DFT results

Lu2TaNbO8 (space group No. 3) by MACE-MPA-0+D3(BJ) (machine-learned potential) => frequency of the lowest Γ-point optical mode (negative values denote imaginary frequencies) 102.7 cm-1